crystal & case & theory & remark & switching barrier E_b [meV per formula unit] \\
\hline
wurtzite AlN with Ca on 16.7% of the cation sites and Ti on 16.7% of the cation sites & (0001) film at +2% biaxial strain, one quasi-random Al32Ca8Ti8N48 cell, lowest unconstrained path found for polarization reversal in 48 formula units & DFT (LDA) & not checked against measurements & 41.4 \\
wurtzite-type Al0.67Sc0.33N with zinc substituted on 2.08% and silicon on 2.08% of the cation sites & stress-free, one quasi-random Al30Sc16SiZnN48 cell, uniform polarization reversal through the layered hexagonal structure & HSE06 on r2SCAN+rVV10 geometries & not checked against measurements & 85.8 \\
polar o-ZrO2 with 12.5% of the cations replaced by Ti & (001) film at 0% biaxial strain, one quasi-random Zr28Ti4O64 cell, lowest unconstrained path found for polarization reversal in 32 formula units & DFT-r2SCAN & not checked against measurements & 12.0 \\
yttrium-doped wurtzite ZnO (8.33% of the cation sites) with 4.17% compensating cation vacancies & stress-free, one quasi-random Zn42Y4O48 cell, lowest unconstrained path found for polarization reversal in 48 formula units & DFT (LDA) & not checked against measurements & 59.2 \\